DFT results

We ran r2SCAN meta-GGA on the (20-1) facet of Y5Ni2 intermetallic (C2/c) (nonmagnetic calculation) and found that its vacuum work function is 3.21 eV.

We ran r²SCAN+U on Fe32O35 (P1) and found that its shear modulus is 56 GPa and its Young modulus is 149 GPa.

We ran r2SCAN meta-GGA on Ga2GeO5 (P2/m) and found that its mean atomic volume is 10.5 Å³ per atom.

We ran r2SCAN meta-GGA on the (10-17) surface of Ba2Sr2MnFeTaWO12 (R3) and found that its surface formation energy is 1.10 J/m².

When FeHgSn2 intermetallic (Aea2) is calculated with r2SCAN meta-GGA, the magnetization M is 0.00 μB/atom.

We ran r²SCAN+rVV10 on CrHfNSe2 (P321) (remark: the magnetic order is undecided) and found that its magnetization M is 0.60 μB/atom.

When potassium sodium titanium fluoride (KNaTiF6) (Pna21) is calculated with r2SCAN meta-GGA, the mean atomic volume is 15.0 Å³ per atom.

Measurements on Au2O3 (Fdd2) find a density of 11.33 g/cm³. When gold(III) oxide (P21/m) (nonmagnetic calculation) is calculated with r2SCAN meta-GGA, the ρ is 10.54 g/cm3 and the crystal binding energy relative to isolated atoms is 3.18 eV atom⁻¹.

When cobalt tantalum oxide (CoTa2O7) (P1) is calculated with r²SCAN+U+rVV10 (remark: the magnetic order is undecided), the magnetization M is 0.00 μB/atom.

When yttrium cobalt silicide (YCo3Si) (P4/nmm) is calculated with r2SCAN meta-GGA, the mean atomic volume is 14.9 Å³ per atom.

We ran r2SCAN meta-GGA on the (110) facet of TiCo7 intermetallic (Fm-3m) and found that its surface formation energy is 2.66 J/m².

When Fe6Pd intermetallic (I4/mmm) is calculated with r2SCAN meta-GGA, the ρ is 8.49 g/cm3, the ΔE vs. competing phases is 2 meV/atom, the crystal binding energy relative to isolated atoms is 4.62 eV atom⁻¹ and the electronic DOS g(EF) is 0.54 per eV per atom.